Computed values

Mg4S2SeTe (space group Cm) by DFT-PBEsol -> frequency of the highest optical mode at Γ in the computed cell 327.0 cm-1